Calculated properties

TASK gives a (10-10)-oriented surface of Hf<sub>2</sub>As (P-62m) (18.7 Å film) an E<sub>vac</sub> − E<sub>F</sub> of 3.57 eV. optB88-vdW predicts that a freestanding sheet of PtSSe (R-3m) (4 layers) has an EA of 5.25 eV.